crystal; system; functional; remark; s-like net spin within the atom's PAW radius [electrons]
low-density a-InGaZnO4 model with ρ = 5.53 g·cm⁻³; "H atom (neighbours Ga at 1.73 Å (which has 2 O), Zn at 1.78 Å (4 O), Zn at 2.24 Å (4 O); nearest O at 2.66 and 2.67 Å) at an O vacancy holding one H (charge 0; as H on metal; the missing O was bonded to 1 Ga and 2 Zn; nearest metals Zn at 1.6 Å, Zn at 1.8 Å, Ga at 2.2 Å, Zn at 3.3 Å and Ga at 3.3 Å)"; LAK on r2SCAN geometries; "a learned potential made the glass; this form is never the stable one in HSE06"; 0.024